First-principles data

With r2SCAN+rVV10, we obtain for Ba2SnSe2S2 (space group P2_1/m) an E_f of -1.67 eV/atom.